Simulation summary

formula & space group & system & functional & remark & result \\
\hline
Ag2 Ni2 W1 & #12 & -3% biaxial strain parallel to (001) & r2SCAN & - & density of states within about 0.2 eV of the Fermi energy 0.424 states/eV per atom \\
Ag1 Cu2 Pd1 & #123 & - & PBEsol & - & density of states within about 0.2 eV of the Fermi energy 0.289 states/eV per atom; average band velocity magnitude at E$_F$ 8.246 10⁵ m/s; isotropic shear modulus μ (Hill approximation) 50.52 GPa; Young's modulus (Voigt–Reuss–Hill average) 137.3 GPa; elastic tensor component C$_{11}$ 224.2 GPa; elastic tensor component C$_{12}$ 115.7 GPa \\
Nb5 Sn2 V1 & #115 & -0.8% biaxial strain parallel to (100) & r2SCAN & doubtful: the cells may differ in a second way, such as a distortion that only some of them made, so their differences needn't come from the stated change & density of states within about 0.2 eV of the Fermi energy 1.265 states/eV per atom; energy difference ΔE with respect to the unstrained lattice -1.674 meV per atom; mean in-plane stress (negative in compression) -0.604 GPa \\
Ge2 Pb1 Si1 & #38 & - & r2SCAN+rVV10 & - & density of states within about 0.2 eV of the Fermi energy 0.056 states/eV per atom \\
gallium(II) sulfide & #225 & same cell size and shape as GaSe & HSE06 & - & density of states within about 0.2 eV of the Fermi energy 0.435 states/eV per atom; average band velocity magnitude at E$_F$ 8.269 10⁵ m/s; elastic tensor component C$_{11}$ -13.37 GPa; elastic tensor component C$_{12}$ 63.23 GPa; elastic tensor component C$_{44}$ 28.84 GPa \\
tetragonal molybdenum monoboride & - & uniaxially strained by +3% along [001], zero transverse strain & vdW-DF2 & - & density of states within about 0.2 eV of the Fermi energy 0.407 states/eV per atom; energy difference ΔE with respect to the unstrained lattice 12.59 meV per atom; uniaxial stress (+ tensile, − compressive) 11.86 GPa \\
Mg2AlSi2 & Immm & - & PBEsol & - & density of states within about 0.2 eV of the Fermi energy 0.352 states/eV per atom \\
Mn4 Ni1 Ta5 & #123 & pressure: 8 GPa & r2SCAN-L & - & density of states within about 0.2 eV of the Fermi energy 0.573 states/eV per atom \\